With HSE06 (partly with r²SCAN force constants) + T-matrix and Boltzmann transport, we obtain for an interstitial Mg atom in corundum-type gallium oxide (charge +2, no free-carrier scattering, 1e20 defects/cm³, averaged over directions) (remark: the same calculation in r2SCAN missed its lab check on dopants that give free carriers; the defect's scattering is probably a little low) a lattice thermal conductivity κL at 300 K with the defect modeled as a massless force-constant perturbation of 12.1 W/(m K).